Computed values

r2SCAN gives LiTi3CN3 [No. 221] an atomic volume of 9 Å^3/atom. HSEsol gives Cs4Be3As2S2 [No. 66] an atomic volume of 27 Å^3/atom.